crystal & symmetry & theory & magnetic ions' share of the states at the poorer edge of the gap by DMFT, taken as 0 if there is no gap or a wide band sets it [%] \\
\hline
orthorhombic La$_2$TcC$_2$ & Pnma & r2SCAN+DMFT at 600 K with a fixed double counting & 0.00 \\